First-principles data

Task: estimate the r2SCAN+rVV10 result for the reaction O-H* + SiH(NMe2)3 → O-SiH(NMe2)2* + HNMe2 (first ligand exchange) on α-cristobalite SiO$_2$(101) with single silanols (one OH per surface Si) at 4.9 per nm² (1.63 nm² slab cell) (remark: not checked against measurements).
Answer: energy of adsorption before reaction, with negative values for bound states -0.97 eV, reaction energy after desorption of the gaseous product, relative to the separated reactants -1.17 eV, reaction energy for the lowest-energy site found, between separated reactants and separated products -1.23 eV, product-complex energy relative to the separated reactants (products adsorbed, not yet desorbed) -1.52 eV and energy needed to release the adsorbed product into the gas phase 0.35 eV

Task: estimate the rev-vdW-DF2//r2SCAN+rVV10 result for the reaction AsH3(g) → AsH2* + H* (dissociative adsorption) at facing atoms of two dimer rows (bare Si and bare Si) on clean Si(001)-2×1 (2.36 nm² cell) (remark: not checked against measurements).
Answer: energy of adsorption before reaction, with negative values for bound states -0.86 eV

Q: What does r2SCAN+rVV10 give for the reaction BCl3(g) → BCl2* + Cl* (dissociative adsorption; the two halves go to neighbouring atoms of two dimers in one row) at whichever two nearby dimer atoms give the lowest path (bare Ge and bare Ge) on adsorbate-free Ge(001)-(2×1) (2.56 nm² slab cell) (remark: not checked against measurements)?
A: The energy of adsorption before reaction, with negative values for bound states is -0.99 eV and the energy of the product relative to the separated reactants is -1.30 eV.

Task: estimate the r2SCAN+rVV10 result for the etch step (*N)SnF3 + H2O(g) → *NH + SnF3(OH)(g) (H2O breaking the last Sn-N back bond; once the site has reacted with 2 HF; Sn in place of the reacting Si atom; the site also has a dative bond to *NH; the site also has a dative bond to *NH2) on (0001) surface of β-Si$_3$N$_4$ terminated by NH$_2$ (6.0 nm⁻²) and NH (6.0 nm⁻²) (periodic slab with a lateral area of 1.50 nm²) (remark: not checked against measurements).
Answer: energy change on adsorption of the intact reactant (negative if bound) -0.57 eV, relative energy of the separated products (separated reactants = 0) 1.64 eV, net energy change from separated reactants to separated products at the best site located 1.51 eV, adsorbed product complex energy with respect to the isolated reactants -0.97 eV and energy required to desorb the volatile reaction product 2.61 eV

Q: What does r2SCAN+rVV10 give for the reaction SiHCl3(g) → SiHCl2* + Cl* (dissociative adsorption) at the two atoms of one dimer (bare Si and bare Si) on H-precovered Si(001)-(2×1), reaction site excepted, with one Ge atom as the nearest non-bonded top-layer neighbour of like type (2.36 nm² slab cell) (remark: not checked against measurements)?
A: The energy of adsorption before reaction, with negative values for bound states is -0.37 eV and the energy of the product relative to the separated reactants is -2.42 eV.

Q: What does HSE06-D3(BJ)//r2SCAN+rVV10 give for the reaction Si2H6(g) + H* → SiH3* + SiH4(g) (exchange with a surface group; the molecule's Si atom bonds to the surface group's H atom, and the rest of the molecule stays on the surface) at a surface P atom on slab of InP(001)-2×2 with an adlayer of H atoms (one H on each dimer, 1.39 nm² cell) (remark: not checked against measurements)?
A: The energy change on reactant adsorption (adsorbed minus separated) is -0.66 eV, the ΔE from infinitely separated reactants to infinitely separated products is -0.05 eV, the reaction energy ΔE from non-interacting reactants to adsorbed products, desorption not included is -0.16 eV and the energy change on desorption of the product molecule (adsorbed → gas) is 0.12 eV.